Simulation summary

Ir2 Sc1 Si2 (I4/mmm) by r2SCAN => atomic volume 16 Å³ per atom
CaPbMgTeO6 (P21) by r2SCAN+rVV10 => atomic volume 12 Å³ per atom